Formula & Symmetry & Theory & W spin moment [μ_B] \\
\hline
monoclinic tungsten dioxide & P2_1/c, #14 & BLYP & 0.00 \\
W10O29 & P2/m & DFT-HSE06 & 0.00 \\
tungsten tetrachloride (WCl4) & C2/m, #12 & MS2 & 0.00 \\
Td-tungsten ditelluride & - & PBE+D3 & 0.00 \\
W18O49 & P2/m & r²SCAN+U & 0.58 \\